First-principles data

## 2H-AlN, Pd(Al), charge -1, spin 1, about Cs symmetry, nucleus: N with 3 Al at 1.84 to 1.85 Å and 1 Pd at 2.13 Å, 2.13 Å from the atom with the most spin, mean of 2 alike
DD-PBE0 on HSE06 geometries results
a_iso(¹⁴N): 11.4 MHz
¹⁴N anisotropic hyperfine constant b (A∥ = a + 2b): 4.90 MHz
quadrupolar coupling constant CQ for nitrogen-14: 1.90 MHz
Voronoi spin population of the atom: 0.208 electrons